Relaxed structures from a DFT study of PtAl2 (Fm-3m); fluorite-type structure, under a constant hydrostatic pressure of 8 GPa, in tension along [100]

They can include metastable forms, forms that only their symmetry keeps from distorting, and reference structures, such as a clean host or a free molecule. Many lattices were held, and may come from another functional.

The crystal (PtAl2), relaxed in r2SCAN with its tensile strain held at 1% and its other strains free, under a hydrostatic pressure of 8 GPa:
{"group": "I4/mmm", "cell": {"a": 4.085, "c": 5.859}, "sites": [["Al", "4d", 0, 0.5, 0.25], ["Pt", "2a", 0, 0, 0]]}

The crystal (PtAl2), relaxed in r2SCAN with its tensile strain held at 2.5% and its other strains free, under a hydrostatic pressure of 8 GPa:
{"group": "I4/mmm", "cell": {"a": 4.061, "c": 5.946}, "sites": [["Al", "4d", 0, 0.5, 0.25], ["Pt", "2a", 0, 0, 0]]}

The crystal (PtAl2), relaxed in r2SCAN with its tensile strain held at 5% and its other strains free, under a hydrostatic pressure of 8 GPa:
{"group": "I4/mmm", "cell": {"a": 4.021, "c": 6.091}, "sites": [["Al", "4d", 0, 0.5, 0.25], ["Pt", "2a", 0, 0, 0]]}

The crystal (PtAl2), relaxed in r2SCAN with its tensile strain held at 7.5% and its other strains free, under a hydrostatic pressure of 8 GPa:
{"group": "I4/mmm", "cell": {"a": 3.981, "c": 6.236}, "sites": [["Al", "4d", 0, 0.5, 0.25], ["Pt", "2a", 0, 0, 0]]}

The crystal (PtAl2), relaxed in r2SCAN with its tensile strain held at 10% and its other strains free, under a hydrostatic pressure of 8 GPa:
{"group": "I4/mmm", "cell": {"a": 3.942, "c": 6.381}, "sites": [["Al", "4d", 0, 0.5, 0.25], ["Pt", "2a", 0, 0, 0]]}

The crystal (PtAl2), relaxed in r2SCAN with its tensile strain held at 12.5% and its other strains free, under a hydrostatic pressure of 8 GPa:
{"group": "I4/mmm", "cell": {"a": 3.901, "c": 6.526}, "sites": [["Al", "4d", 0, 0.5, 0.25], ["Pt", "2a", 0, 0, 0]]}

The crystal (PtAl2), relaxed in r2SCAN with its tensile strain held at 15% and its other strains free, under a hydrostatic pressure of 8 GPa:
{"group": "I4/mmm", "cell": {"a": 3.865, "c": 6.671}, "sites": [["Al", "4d", 0, 0.5, 0.25], ["Pt", "2a", 0, 0, 0]]}

The crystal (PtAl2), relaxed in r2SCAN with its tensile strain held at 17.5% and its other strains free, under a hydrostatic pressure of 8 GPa:
{"group": "I4/mmm", "cell": {"a": 3.83, "c": 6.816}, "sites": [["Al", "4d", 0, 0.5, 0.25], ["Pt", "2a", 0, 0, 0]]}

The crystal (PtAl2), relaxed in r2SCAN with its tensile strain held at 20% and its other strains free, under a hydrostatic pressure of 8 GPa:
{"group": "I4/mmm", "cell": {"a": 3.797, "c": 6.961}, "sites": [["Al", "4d", 0, 0.5, 0.25], ["Pt", "2a", 0, 0, 0]]}

The crystal (PtAl2), relaxed in r2SCAN with its tensile strain held at 22.5% and its other strains free, under a hydrostatic pressure of 8 GPa:
{"group": "I4/mmm", "cell": {"a": 3.768, "c": 7.106}, "sites": [["Al", "4d", 0, 0.5, 0.25], ["Pt", "2a", 0, 0, 0]]}

The crystal (PtAl2), relaxed in r2SCAN with its tensile strain held at 25% and its other strains free, under a hydrostatic pressure of 8 GPa:
{"group": "I4/mmm", "cell": {"a": 3.742, "c": 7.251}, "sites": [["Al", "4d", 0, 0.5, 0.25], ["Pt", "2a", 0, 0, 0]]}

The crystal (PtAl2), relaxed in r2SCAN with its tensile strain held at 27.5% and its other strains free, under a hydrostatic pressure of 8 GPa:
{"group": "I4/mmm", "cell": {"a": 3.715, "c": 7.396}, "sites": [["Al", "4d", 0, 0.5, 0.25], ["Pt", "2a", 0, 0, 0]]}

The crystal (PtAl2), relaxed in r2SCAN with its tensile strain held at 30% and its other strains free, under a hydrostatic pressure of 8 GPa:
{"group": "I4/mmm", "cell": {"a": 3.692, "c": 7.541}, "sites": [["Al", "4d", 0, 0.5, 0.25], ["Pt", "2a", 0, 0, 0]]}

The crystal (PtAl2), relaxed in r2SCAN with its tensile strain held at 32.5% and its other strains free, under a hydrostatic pressure of 8 GPa:
{"group": "I4/mmm", "cell": {"a": 3.671, "c": 7.686}, "sites": [["Al", "4d", 0, 0.5, 0.25], ["Pt", "2a", 0, 0, 0]]}

The crystal (PtAl2), relaxed in r2SCAN with its tensile strain held at 35% and its other strains free, under a hydrostatic pressure of 8 GPa:
{"group": "I4/mmm", "cell": {"a": 3.656, "c": 7.831}, "sites": [["Al", "4d", 0, 0.5, 0.25], ["Pt", "2a", 0, 0, 0]]}

The crystal (PtAl2), relaxed in r2SCAN with its tensile strain held at 37.5% and its other strains free, under a hydrostatic pressure of 8 GPa:
{"group": "I4/mmm", "cell": {"a": 3.636, "c": 7.976}, "sites": [["Al", "4d", 0, 0.5, 0.25], ["Pt", "2a", 0, 0, 0]]}

The crystal (PtAl2), relaxed in r2SCAN with its tensile strain held at 40% and its other strains free, under a hydrostatic pressure of 8 GPa:
{"group": "I4/mmm", "cell": {"a": 3.619, "c": 8.121}, "sites": [["Al", "4d", 0, 0.5, 0.25], ["Pt", "2a", 0, 0, 0]]}

The crystal (PtAl2), relaxed in r2SCAN with its tensile strain held at 42.5% and its other strains free, under a hydrostatic pressure of 8 GPa:
{"group": "I4/mmm", "cell": {"a": 3.603, "c": 8.266}, "sites": [["Al", "4d", 0, 0.5, 0.25], ["Pt", "2a", 0, 0, 0]]}

The crystal (PtAl2), relaxed in r2SCAN with its tensile strain held at 45% and its other strains free, under a hydrostatic pressure of 8 GPa:
{"group": "I4/mmm", "cell": {"a": 3.587, "c": 8.411}, "sites": [["Al", "4d", 0, 0.5, 0.25], ["Pt", "2a", 0, 0, 0]]}

The crystal (PtAl2), relaxed in r2SCAN with its tensile strain held at 47.5% and its other strains free, under a hydrostatic pressure of 8 GPa:
{"group": "I4/mmm", "cell": {"a": 3.572, "c": 8.556}, "sites": [["Al", "4d", 0, 0.5, 0.25], ["Pt", "2a", 0, 0, 0]]}

The crystal (PtAl2), relaxed in r2SCAN with its tensile strain held at 50% and its other strains free, under a hydrostatic pressure of 8 GPa:
{"group": "I4/mmm", "cell": {"a": 3.558, "c": 8.701}, "sites": [["Al", "4d", 0, 0.5, 0.25], ["Pt", "2a", 0, 0, 0]]}

The crystal (PtAl2), relaxed in r2SCAN with its tensile strain held at 52.5% and its other strains free, under a hydrostatic pressure of 8 GPa:
{"group": "I4/mmm", "cell": {"a": 3.546, "c": 8.846}, "sites": [["Al", "4d", 0, 0.5, 0.25], ["Pt", "2a", 0, 0, 0]]}

The crystal (PtAl2), relaxed in r2SCAN with its tensile strain held at 55% and its other strains free, under a hydrostatic pressure of 8 GPa:
{"group": "I4/mmm", "cell": {"a": 3.534, "c": 8.991}, "sites": [["Al", "4d", 0, 0.5, 0.25], ["Pt", "2a", 0, 0, 0]]}

The crystal (PtAl2), relaxed in r2SCAN with its tensile strain held at 60% and its other strains free, under a hydrostatic pressure of 8 GPa:
{"group": "I4/mmm", "cell": {"a": 3.505, "c": 9.281}, "sites": [["Al", "4d", 0, 0.5, 0.25], ["Pt", "2a", 0, 0, 0]]}

The crystal (PtAl2), relaxed in r2SCAN with its tensile strain held at 62.5% and its other strains free, under a hydrostatic pressure of 8 GPa:
{"group": "I4/mmm", "cell": {"a": 3.491, "c": 9.426}, "sites": [["Al", "4d", 0, 0.5, 0.25], ["Pt", "2a", 0, 0, 0]]}

The crystal (PtAl2), relaxed in r2SCAN with its tensile strain held at 65% and its other strains free, under a hydrostatic pressure of 8 GPa:
{"group": "I4/mmm", "cell": {"a": 3.476, "c": 9.571}, "sites": [["Al", "4d", 0, 0.5, 0.25], ["Pt", "2a", 0, 0, 0]]}

The crystal (PtAl2), relaxed in r2SCAN with its tensile strain held at 57.5% and its other strains free, under a hydrostatic pressure of 8 GPa:
{"group": "I4/mmm", "cell": {"a": 3.519, "c": 9.136}, "sites": [["Al", "4d", 0, 0.5, 0.25], ["Pt", "2a", 0, 0, 0]]}

The crystal (PtAl2), relaxed in PBEsol with its tensile strain held at 1% and its other strains free, under a hydrostatic pressure of 8 GPa:
{"group": "I4/mmm", "cell": {"a": 4.082, "c": 5.854}, "sites": [["Al", "4d", 0, 0.5, 0.25], ["Pt", "2a", 0, 0, 0]]}

The crystal (PtAl2), relaxed in PBEsol with its tensile strain held at 2.5% and its other strains free, under a hydrostatic pressure of 8 GPa:
{"group": "I4/mmm", "cell": {"a": 4.057, "c": 5.941}, "sites": [["Al", "4d", 0, 0.5, 0.25], ["Pt", "2a", 0, 0, 0]]}

The crystal (PtAl2), relaxed in PBEsol with its tensile strain held at 5% and its other strains free, under a hydrostatic pressure of 8 GPa:
{"group": "I4/mmm", "cell": {"a": 4.016, "c": 6.086}, "sites": [["Al", "4d", 0, 0.5, 0.25], ["Pt", "2a", 0, 0, 0]]}

The crystal (PtAl2), relaxed in PBEsol with its tensile strain held at 7.5% and its other strains free, under a hydrostatic pressure of 8 GPa:
{"group": "I4/mmm", "cell": {"a": 3.976, "c": 6.231}, "sites": [["Al", "4d", 0, 0.5, 0.25], ["Pt", "2a", 0, 0, 0]]}

The crystal (PtAl2), relaxed in PBEsol with its tensile strain held at 10% and its other strains free, under a hydrostatic pressure of 8 GPa:
{"group": "I4/mmm", "cell": {"a": 3.936, "c": 6.375}, "sites": [["Al", "4d", 0, 0.5, 0.25], ["Pt", "2a", 0, 0, 0]]}

The crystal (PtAl2), relaxed in PBEsol with its tensile strain held at 12.5% and its other strains free, under a hydrostatic pressure of 8 GPa:
{"group": "I4/mmm", "cell": {"a": 3.895, "c": 6.52}, "sites": [["Al", "4d", 0, 0.5, 0.25], ["Pt", "2a", 0, 0, 0]]}

The crystal (PtAl2), relaxed in PBEsol with its tensile strain held at 15% and its other strains free, under a hydrostatic pressure of 8 GPa:
{"group": "I4/mmm", "cell": {"a": 3.858, "c": 6.665}, "sites": [["Al", "4d", 0, 0.5, 0.25], ["Pt", "2a", 0, 0, 0]]}

The crystal (PtAl2), relaxed in PBEsol with its tensile strain held at 17.5% and its other strains free, under a hydrostatic pressure of 8 GPa:
{"group": "I4/mmm", "cell": {"a": 3.821, "c": 6.81}, "sites": [["Al", "4d", 0, 0.5, 0.25], ["Pt", "2a", 0, 0, 0]]}

The crystal (PtAl2), relaxed in PBEsol with its tensile strain held at 20% and its other strains free, under a hydrostatic pressure of 8 GPa:
{"group": "I4/mmm", "cell": {"a": 3.788, "c": 6.955}, "sites": [["Al", "4d", 0, 0.5, 0.25], ["Pt", "2a", 0, 0, 0]]}

The crystal (PtAl2), relaxed in PBEsol with its tensile strain held at 22.5% and its other strains free, under a hydrostatic pressure of 8 GPa:
{"group": "I4/mmm", "cell": {"a": 3.759, "c": 7.1}, "sites": [["Al", "4d", 0, 0.5, 0.25], ["Pt", "2a", 0, 0, 0]]}

The crystal (PtAl2), relaxed in PBEsol with its tensile strain held at 25% and its other strains free, under a hydrostatic pressure of 8 GPa:
{"group": "I4/mmm", "cell": {"a": 3.732, "c": 7.245}, "sites": [["Al", "4d", 0, 0.5, 0.25], ["Pt", "2a", 0, 0, 0]]}

The crystal (PtAl2), relaxed in PBEsol with its tensile strain held at 27.5% and its other strains free, under a hydrostatic pressure of 8 GPa:
{"group": "I4/mmm", "cell": {"a": 3.705, "c": 7.39}, "sites": [["Al", "4d", 0, 0.5, 0.25], ["Pt", "2a", 0, 0, 0]]}

The crystal (PtAl2), relaxed in PBEsol with its tensile strain held at 30% and its other strains free, under a hydrostatic pressure of 8 GPa:
{"group": "I4/mmm", "cell": {"a": 3.682, "c": 7.535}, "sites": [["Al", "4d", 0, 0.5, 0.25], ["Pt", "2a", 0, 0, 0]]}

The crystal (PtAl2), relaxed in PBEsol with its tensile strain held at 32.5% and its other strains free, under a hydrostatic pressure of 8 GPa:
{"group": "I4/mmm", "cell": {"a": 3.661, "c": 7.68}, "sites": [["Al", "4d", 0, 0.5, 0.25], ["Pt", "2a", 0, 0, 0]]}

The crystal (PtAl2), relaxed in PBEsol with its tensile strain held at 35% and its other strains free, under a hydrostatic pressure of 8 GPa:
{"group": "I4/mmm", "cell": {"a": 3.645, "c": 7.824}, "sites": [["Al", "4d", 0, 0.5, 0.25], ["Pt", "2a", 0, 0, 0]]}

The crystal (PtAl2), relaxed in PBEsol with its tensile strain held at 37.5% and its other strains free, under a hydrostatic pressure of 8 GPa:
{"group": "I4/mmm", "cell": {"a": 3.626, "c": 7.969}, "sites": [["Al", "4d", 0, 0.5, 0.25], ["Pt", "2a", 0, 0, 0]]}

The crystal (PtAl2), relaxed in PBEsol with its tensile strain held at 40% and its other strains free, under a hydrostatic pressure of 8 GPa:
{"group": "I4/mmm", "cell": {"a": 3.608, "c": 8.114}, "sites": [["Al", "4d", 0, 0.5, 0.25], ["Pt", "2a", 0, 0, 0]]}

The crystal (PtAl2), relaxed in PBEsol with its tensile strain held at 42.5% and its other strains free, under a hydrostatic pressure of 8 GPa:
{"group": "I4/mmm", "cell": {"a": 3.593, "c": 8.259}, "sites": [["Al", "4d", 0, 0.5, 0.25], ["Pt", "2a", 0, 0, 0]]}

The crystal (PtAl2), relaxed in PBEsol with its tensile strain held at 45% and its other strains free, under a hydrostatic pressure of 8 GPa:
{"group": "I4/mmm", "cell": {"a": 3.577, "c": 8.404}, "sites": [["Al", "4d", 0, 0.5, 0.25], ["Pt", "2a", 0, 0, 0]]}

The crystal (PtAl2), relaxed in PBEsol with its tensile strain held at 47.5% and its other strains free, under a hydrostatic pressure of 8 GPa:
{"group": "I4/mmm", "cell": {"a": 3.562, "c": 8.549}, "sites": [["Al", "4d", 0, 0.5, 0.25], ["Pt", "2a", 0, 0, 0]]}

The crystal (PtAl2), relaxed in PBEsol with its tensile strain held at 50% and its other strains free, under a hydrostatic pressure of 8 GPa:
{"group": "I4/mmm", "cell": {"a": 3.549, "c": 8.694}, "sites": [["Al", "4d", 0, 0.5, 0.25], ["Pt", "2a", 0, 0, 0]]}

The crystal (PtAl2), relaxed in PBEsol with its tensile strain held at 52.5% and its other strains free, under a hydrostatic pressure of 8 GPa:
{"group": "I4/mmm", "cell": {"a": 3.536, "c": 8.839}, "sites": [["Al", "4d", 0, 0.5, 0.25], ["Pt", "2a", 0, 0, 0]]}

The crystal (PtAl2), relaxed in PBEsol with its tensile strain held at 57.5% and its other strains free, under a hydrostatic pressure of 8 GPa:
{"group": "I4/mmm", "cell": {"a": 3.509, "c": 9.129}, "sites": [["Al", "4d", 0, 0.5, 0.25], ["Pt", "2a", 0, 0, 0]]}

The crystal (PtAl2), relaxed in PBEsol with its tensile strain held at 60% and its other strains free, under a hydrostatic pressure of 8 GPa:
{"group": "I4/mmm", "cell": {"a": 3.494, "c": 9.273}, "sites": [["Al", "4d", 0, 0.5, 0.25], ["Pt", "2a", 0, 0, 0]]}

The crystal (PtAl2), relaxed in PBEsol with its tensile strain held at 62.5% and its other strains free, under a hydrostatic pressure of 8 GPa:
{"group": "I4/mmm", "cell": {"a": 3.479, "c": 9.418}, "sites": [["Al", "4d", 0, 0.5, 0.25], ["Pt", "2a", 0, 0, 0]]}

The crystal (PtAl2), relaxed in PBEsol with its tensile strain held at 55% and its other strains free, under a hydrostatic pressure of 8 GPa:
{"group": "I4/mmm", "cell": {"a": 3.522, "c": 8.984}, "sites": [["Al", "4d", 0, 0.5, 0.25], ["Pt", "2a", 0, 0, 0]]}

The crystal (PtAl2), relaxed in RPBE with its tensile strain held at 1% and its other strains free, under a hydrostatic pressure of 8 GPa:
{"group": "I4/mmm", "cell": {"a": 4.13, "c": 5.923}, "sites": [["Al", "4d", 0, 0.5, 0.25], ["Pt", "2a", 0, 0, 0]]}

The crystal (PtAl2), relaxed in RPBE with its tensile strain held at 2.5% and its other strains free, under a hydrostatic pressure of 8 GPa:
{"group": "I4/mmm", "cell": {"a": 4.105, "c": 6.011}, "sites": [["Al", "4d", 0, 0.5, 0.25], ["Pt", "2a", 0, 0, 0]]}

The crystal (PtAl2), relaxed in RPBE with its tensile strain held at 5% and its other strains free, under a hydrostatic pressure of 8 GPa:
{"group": "I4/mmm", "cell": {"a": 4.063, "c": 6.158}, "sites": [["Al", "4d", 0, 0.5, 0.25], ["Pt", "2a", 0, 0, 0]]}

The crystal (PtAl2), relaxed in RPBE with its tensile strain held at 7.5% and its other strains free, under a hydrostatic pressure of 8 GPa:
{"group": "I4/mmm", "cell": {"a": 4.023, "c": 6.305}, "sites": [["Al", "4d", 0, 0.5, 0.25], ["Pt", "2a", 0, 0, 0]]}

The crystal (PtAl2), relaxed in RPBE with its tensile strain held at 10% and its other strains free, under a hydrostatic pressure of 8 GPa:
{"group": "I4/mmm", "cell": {"a": 3.983, "c": 6.451}, "sites": [["Al", "4d", 0, 0.5, 0.25], ["Pt", "2a", 0, 0, 0]]}

The crystal (PtAl2), relaxed in RPBE with its tensile strain held at 12.5% and its other strains free, under a hydrostatic pressure of 8 GPa:
{"group": "I4/mmm", "cell": {"a": 3.942, "c": 6.598}, "sites": [["Al", "4d", 0, 0.5, 0.25], ["Pt", "2a", 0, 0, 0]]}

The crystal (PtAl2), relaxed in RPBE with its tensile strain held at 15% and its other strains free, under a hydrostatic pressure of 8 GPa:
{"group": "I4/mmm", "cell": {"a": 3.905, "c": 6.744}, "sites": [["Al", "4d", 0, 0.5, 0.25], ["Pt", "2a", 0, 0, 0]]}

The crystal (PtAl2), relaxed in RPBE with its tensile strain held at 17.5% and its other strains free, under a hydrostatic pressure of 8 GPa:
{"group": "I4/mmm", "cell": {"a": 3.868, "c": 6.891}, "sites": [["Al", "4d", 0, 0.5, 0.25], ["Pt", "2a", 0, 0, 0]]}

The crystal (PtAl2), relaxed in RPBE with its tensile strain held at 20% and its other strains free, under a hydrostatic pressure of 8 GPa:
{"group": "I4/mmm", "cell": {"a": 3.835, "c": 7.038}, "sites": [["Al", "4d", 0, 0.5, 0.25], ["Pt", "2a", 0, 0, 0]]}

The crystal (PtAl2), relaxed in RPBE with its tensile strain held at 22.5% and its other strains free, under a hydrostatic pressure of 8 GPa:
{"group": "I4/mmm", "cell": {"a": 3.805, "c": 7.184}, "sites": [["Al", "4d", 0, 0.5, 0.25], ["Pt", "2a", 0, 0, 0]]}

The crystal (PtAl2), relaxed in RPBE with its tensile strain held at 25% and its other strains free, under a hydrostatic pressure of 8 GPa:
{"group": "I4/mmm", "cell": {"a": 3.778, "c": 7.331}, "sites": [["Al", "4d", 0, 0.5, 0.25], ["Pt", "2a", 0, 0, 0]]}

The crystal (PtAl2), relaxed in RPBE with its tensile strain held at 27.5% and its other strains free, under a hydrostatic pressure of 8 GPa:
{"group": "I4/mmm", "cell": {"a": 3.752, "c": 7.478}, "sites": [["Al", "4d", 0, 0.5, 0.25], ["Pt", "2a", 0, 0, 0]]}

The crystal (PtAl2), relaxed in RPBE with its tensile strain held at 30% and its other strains free, under a hydrostatic pressure of 8 GPa:
{"group": "I4/mmm", "cell": {"a": 3.728, "c": 7.624}, "sites": [["Al", "4d", 0, 0.5, 0.25], ["Pt", "2a", 0, 0, 0]]}

The crystal (PtAl2), relaxed in RPBE with its tensile strain held at 32.5% and its other strains free, under a hydrostatic pressure of 8 GPa:
{"group": "I4/mmm", "cell": {"a": 3.708, "c": 7.771}, "sites": [["Al", "4d", 0, 0.5, 0.25], ["Pt", "2a", 0, 0, 0]]}

The crystal (PtAl2), relaxed in RPBE with its tensile strain held at 35% and its other strains free, under a hydrostatic pressure of 8 GPa:
{"group": "I4/mmm", "cell": {"a": 3.692, "c": 7.917}, "sites": [["Al", "4d", 0, 0.5, 0.25], ["Pt", "2a", 0, 0, 0]]}

The crystal (PtAl2), relaxed in RPBE with its tensile strain held at 37.5% and its other strains free, under a hydrostatic pressure of 8 GPa:
{"group": "I4/mmm", "cell": {"a": 3.674, "c": 8.064}, "sites": [["Al", "4d", 0, 0.5, 0.25], ["Pt", "2a", 0, 0, 0]]}

The crystal (PtAl2), relaxed in RPBE with its tensile strain held at 40% and its other strains free, under a hydrostatic pressure of 8 GPa:
{"group": "I4/mmm", "cell": {"a": 3.656, "c": 8.211}, "sites": [["Al", "4d", 0, 0.5, 0.25], ["Pt", "2a", 0, 0, 0]]}

The crystal (PtAl2), relaxed in RPBE with its tensile strain held at 42.5% and its other strains free, under a hydrostatic pressure of 8 GPa:
{"group": "I4/mmm", "cell": {"a": 3.641, "c": 8.357}, "sites": [["Al", "4d", 0, 0.5, 0.25], ["Pt", "2a", 0, 0, 0]]}

The crystal (PtAl2), relaxed in RPBE with its tensile strain held at 45% and its other strains free, under a hydrostatic pressure of 8 GPa:
{"group": "I4/mmm", "cell": {"a": 3.626, "c": 8.504}, "sites": [["Al", "4d", 0, 0.5, 0.25], ["Pt", "2a", 0, 0, 0]]}

The crystal (PtAl2), relaxed in RPBE with its tensile strain held at 47.5% and its other strains free, under a hydrostatic pressure of 8 GPa:
{"group": "I4/mmm", "cell": {"a": 3.612, "c": 8.651}, "sites": [["Al", "4d", 0, 0.5, 0.25], ["Pt", "2a", 0, 0, 0]]}

The crystal (PtAl2), relaxed in RPBE with its tensile strain held at 50% and its other strains free, under a hydrostatic pressure of 8 GPa:
{"group": "I4/mmm", "cell": {"a": 3.599, "c": 8.797}, "sites": [["Al", "4d", 0, 0.5, 0.25], ["Pt", "2a", 0, 0, 0]]}

The crystal (PtAl2), relaxed in RPBE with its tensile strain held at 52.5% and its other strains free, under a hydrostatic pressure of 8 GPa:
{"group": "I4/mmm", "cell": {"a": 3.587, "c": 8.944}, "sites": [["Al", "4d", 0, 0.5, 0.25], ["Pt", "2a", 0, 0, 0]]}

The crystal (PtAl2), relaxed in RPBE with its tensile strain held at 57.5% and its other strains free, under a hydrostatic pressure of 8 GPa:
{"group": "I4/mmm", "cell": {"a": 3.561, "c": 9.237}, "sites": [["Al", "4d", 0, 0.5, 0.25], ["Pt", "2a", 0, 0, 0]]}

The crystal (PtAl2), relaxed in RPBE with its tensile strain held at 60% and its other strains free, under a hydrostatic pressure of 8 GPa:
{"group": "I4/mmm", "cell": {"a": 3.547, "c": 9.384}, "sites": [["Al", "4d", 0, 0.5, 0.25], ["Pt", "2a", 0, 0, 0]]}

The crystal (PtAl2), relaxed in RPBE with its tensile strain held at 62.5% and its other strains free, under a hydrostatic pressure of 8 GPa:
{"group": "I4/mmm", "cell": {"a": 3.534, "c": 9.53}, "sites": [["Al", "4d", 0, 0.5, 0.25], ["Pt", "2a", 0, 0, 0]]}

The crystal (PtAl2), relaxed in RPBE with its tensile strain held at 55% and its other strains free, under a hydrostatic pressure of 8 GPa:
{"group": "I4/mmm", "cell": {"a": 3.574, "c": 9.09}, "sites": [["Al", "4d", 0, 0.5, 0.25], ["Pt", "2a", 0, 0, 0]]}
